First-principles data

Calculations on Lu2C3N6 (R32) with HISS yield a calculated band-gap energy of 5.51 eV.
Calculations on ZnScAlSe3Te (P1) with r2SCAN0 yield a calculated lowest direct band-gap energy E_dir of 3.431 eV.
Calculations on TiAgAu (I4mm) with PET-OMat-S (machine-learned potential) (remark: without LO-TO splitting) yield a highest-frequency Γ mode without LO–TO splitting of 213 cm⁻¹.
With DFT-LDA, we obtain for InGa2AlSb4 (P3m1) an atomic volume of 29.4 A^3/atom.